Simulation summary

Formula; Space group; System; Theory; Remark; Result
D03 Fe3Si; -; -2.4% strain applied along the [001] axis; HSE06; -; lowest optical-branch frequency at the BZ center (negative for an imaginary mode) 41.24 1/cm
tetrataenite (NiFe); -; +0.5% equibiaxial strain in (110); EAM (force field); -; lowest optical-branch frequency at the BZ center (negative for an imaginary mode) 349.7 1/cm
stannite-type Cu2CdSiTe4; -; biaxially strained by +1.5% in the (001) plane, cell otherwise fixed; r2SCAN; -; lowest optical-branch frequency at the BZ center (negative for an imaginary mode) 46.54 1/cm
Rh4Ni; I4/m, tetragonal; -; PBEsol; -; lowest optical-branch frequency at the BZ center (negative for an imaginary mode) 162.9 1/cm
orthorhombic Sb2Se3; Pnma, orthorhombic; +2% strain applied along the [001] axis; LDA; -; lowest optical-branch frequency at the BZ center (negative for an imaginary mode) 16.78 1/cm
ZnNbF6; P312, trigonal; biaxially strained by +2.4% in the (0001) plane, cell otherwise fixed; r2SCAN; -; lowest optical-branch frequency at the BZ center (negative for an imaginary mode) 78.05 1/cm
InAsS4; I-4, tetragonal; -; LDA; -; lowest optical-branch frequency at the BZ center (negative for an imaginary mode) 74.15 1/cm
MgCaAuAg; F-43m, cubic; -; PBEsol; -; lowest optical-branch frequency at the BZ center (negative for an imaginary mode) 58.01 1/cm
Ba2AuP; Fm-3m, cubic; -0.75% equibiaxial strain in (111); r2SCAN; -; "lowest optical-branch frequency at the BZ center (negative for an imaginary mode) 61.88 1/cm; relative permittivity ε_r (electronic contribution, averaged over directions) 14.77; directionally averaged long-wavelength refractive index 3.843"
HgGaS2; I4/mcm, tetragonal; -; PBEsol; -; lowest optical-branch frequency at the BZ center (negative for an imaginary mode) -164.1 1/cm
SnTiO3; P21/m, monoclinic; -; rVV10; -; lowest optical-branch frequency at the BZ center (negative for an imaginary mode) 49.30 1/cm
Pd3Cd; Pm-3m, cubic; -; PBEsol; -; lowest optical-branch frequency at the BZ center (negative for an imaginary mode) 135.8 1/cm
MoSiGe; P3212, trigonal; +1.5% equibiaxial strain in (0001); PET-MAD-S 1.6 (machine-learned potential); -; lowest optical-branch frequency at the BZ center (negative for an imaginary mode) 141.4 1/cm
PbCl2; P21/m, monoclinic; +0.5% equibiaxial strain in (100); r2SCAN; -; lowest optical-branch frequency at the BZ center (negative for an imaginary mode) 38.55 1/cm
Al6WO12; R-3; -; r2SCAN; -; "lowest optical-branch frequency at the BZ center (negative for an imaginary mode) 191.2 1/cm; relative permittivity ε_r (electronic contribution, averaged over directions) 3.932; directionally averaged long-wavelength refractive index 1.983; linear birefringence (e-ray index minus o-ray index) -0.035"
GaSiO3; P-31m; -; PBEsol; -; "lowest optical-branch frequency at the BZ center (negative for an imaginary mode) 182.9 1/cm; relative permittivity ε_r (electronic contribution, averaged over directions) 3.553; κ_l,avg (300 K) 40.01 W/m·K; lattice thermal conductivity perpendicular to the c axis at 300 K 46.20 W/m·K; lattice thermal conductivity parallel to c (300 K) 27.64 W/m·K; isotopically pure lattice thermal conductivity κ_pure at 300 K, averaged over x, y and z 40.53 W/m·K"
Ni2NbPO7; Cm; -; HSE06; not the ground state; lowest optical-branch frequency at the BZ center (negative for an imaginary mode) 93.01 1/cm
ordered Mg0.2Hg0.8Te; I-4m2, tetragonal; -; r2SCAN; -; lowest optical-branch frequency at the BZ center (negative for an imaginary mode) 16.09 1/cm
La3N2; R-3m; -; rVV10; -; lowest optical-branch frequency at the BZ center (negative for an imaginary mode) 58.59 1/cm
rock-salt GaTe; Fm-3m; -3% uniaxial strain along [111]; HSE06; -; lowest optical-branch frequency at the BZ center (negative for an imaginary mode) 69.06 1/cm
V3Sb; Pm-3n, cubic; lattice parameters set to V3Ge values; PBEsol; -; lowest optical-branch frequency at the BZ center (negative for an imaginary mode) 133.6 1/cm
Pd2In; Fd-3m, cubic; -; MACE-MPA-0 (machine-learned potential); -; lowest optical-branch frequency at the BZ center (negative for an imaginary mode) -84.00 1/cm
MgNa2SiSe4; I-42m, tetragonal; lattice parameters set to MgAg2SiSe4 values; PBEsol; -; lowest optical-branch frequency at the BZ center (negative for an imaginary mode) 19.82 1/cm
ZrCuSiAs-type LaZnAsO; P4/nmm, tetragonal; -; SevenNet-0 (machine-learned potential); -; lowest optical-branch frequency at the BZ center (negative for an imaginary mode) 54.37 1/cm